Calculated properties

compound	system	method	density of states within about 0.2 eV of the Fermi level [states/eV per atom]
RhIn2	(10-10)-oriented film, thickness of about 13 Å, with substitution of the outermost In by Ga	r²SCAN	0.442